DFT results

| Formula | Symmetry | Method | Remark | Highest Γ-point phonon frequency [1/cm] |
|---|---|---|---|---|
| Bi4Se2S | R-3m | BEEF-vdW | without LO-TO splitting | 201 |